Computed values

compound, system, functional, remark, result
oxygen-vacancy–hydrogen complex near the interface of an amorphous Al₂O₃ film on amorphous SiO₂, 2.6 Å into the amorphous Al2O3 from interface 1, hybrid DFT (HSE06), one site in one model; this method missed its lab check, "A_iso(27Al) of the atom with the highest spin population, q = 0 1426.6 MHz"
near-interface V_As in a pseudomorphic Al₀.₂₅Ga₀.₇₅As/GaAs(001) heterostructure, "7.8 Å into the Al0.25Ga0.75As from interface 2, at a site bonded to 1 Al + 3 Ga", hybrid DFT (HSE06), one site in one model; this method missed its lab check, "A_iso(27Al) of the atom with the highest spin population, q = +2 163.2 MHz"